Calculated properties

| formula | symmetry | case | functional | remark | energy of formation [eV] |
|---|---|---|---|---|---|
| TaVN | P3m1 | neutral N interstitial, 27-atom cell, from the pure elements | HSE06 | doubtful: it includes the strain energy of another functional's geometry | -0.70 |
| Cd2HgZnSe4 | P-4m2 | neutral Zn vacancy, 32-atom cell, from the pure elements | r2SCAN | - | 3.57 |